Calculated properties

At the BLYP level, the (10-10) surface of Ir5 Pd1 (No. 164) (7.0 Å slab) (remark: doubtful: it includes the strain energy of another functional's geometry) shows a surface energy σ of 2.07 J/m^2. According to HSE, N5 Nb3 Ti2 (No. 12) (remark: doubtful: it includes the strain energy of another functional's geometry) has an E$_{form}$ of -1.37 eV atom⁻¹. According to GGA-PBEsol, a neutral vacancy on the Si sublattice (site 6 of 7) in Ge1 Si7 Ti3 V1 (No. 3) (supercell of 36 atoms) has a density of states N(E) averaged over approximately E$_{F}$ ± 0.4 eV of 0.434 states/eV per atom. At the HSE level, C1 Hf1 Nb1 (No. 8) shows a density of states N(E) averaged over approximately E$_{F}$ ± 0.4 eV of 0.506 states/eV per atom. At the HSEsol level, the (001) surface of ZnO (zinc oxide) (No. 61) (8.4 Å slab) shows a calculated energy band gap of 2.75 eV. In experiments on bulk ZnO (phase not stated), the band gap is 3.37 eV (direct, bulk, approximate). According to r²SCAN, the (101) surface of N2 Sb1 U2 (No. 139) (10.9 Å slab) has a workfunction of 2.64 eV. At the SCAN+rVV10 level, As on the Se site in Mg6 S5 Se1 (No. 12) (site fraction 1/6) (remark: doubtful: it includes the strain energy of another functional's geometry) shows an energy of substitution of 3.08 eV. According to LAK, Pd9AuIn2 (P4/mmm) has a density of states N(E) averaged over approximately E$_{F}$ ± 0.4 eV of 0.730 states/eV per atom.